Simulation summary

LAK on r2SCAN geometries gives an O atom (bonded to 1 In, 1 Ga and 1 Zn; 3.16 Å from the defect) at interstitial H (charge +1; as a hydroxyl; nearest metals Ga at 2.4 Å, Ga at 2.7 Å, Zn at 2.7 Å, Ga at 2.8 Å and Ga at 3.2 Å) in amorphous InGaZnO4 (remark: such values missed their lab check; a learned potential made the glass; includes a lasting rearrangement of the glass) a nuclear quadrupole coupling constant C_Q of ¹⁷O of 4.76 MHz. r2SCAN with semicore states predicts that an O atom (bonded to 2 In and 2 Zn at 1.93 to 2.20 Å) in amorphous 5:1:3 indium-gallium-zinc oxide (defect-free, quenched sample 2) (remark: such values missed their lab check; a learned potential made the glass) has a nuclear quadrupole coupling constant C_Q of ¹⁷O of -3.54 MHz.